First-principles data

* Cs2GeClBr3 [Immm, orthorhombic]: DFT (LDA) n at 589 nm 2.289, n at 193 nm 1.822, extinction coefficient k at 193 nm 0.721
* MgHg3Se3Te [P3m1, trigonal], (11-20) plane strained biaxially by -3%: MS0 strain energy per atom 11.10 meV/atom, mean in-plane stress (negative in compression) -1.904 GPa